First-principles data

Within DFT-HSE06, La₂InGa [P4/mmm, No. 123] (remark: doubtful: it includes the strain energy of another functional's geometry) is found to have a heat of formation of -0.63 eV per atom.
Within DFT-HSE06, V_Mg⁰ in MgZn₂S₂Se [Cm, No. 8] (36-atom cell) is found to have a computed widest DOS gap near the Fermi level EF of 2.620 eV, a computed HOMO-LUMO energy gap ΔEHL of 0.000 eV, a net spin magnetisation per cell of 2 μ_B and a largest on-site spin moment of 0.398 μ_B.
A (112̄0)-oriented surface of YScCTe [P6₃mc, No. 186] (7.3 Å film) was studied in DFT-PBEsol, where its computed band gap equals 0.82 eV.
V_N⁰ (next to 1 Hf and 5 Ti) in HfTi₄C₂N₃ [C2/m, No. 12] (30-atom cell, from the pure elements) was studied in rev-vdW-DF2 (remark: doubtful: it includes the strain energy of another functional's geometry), where its defect formation energy equals 3.27 eV.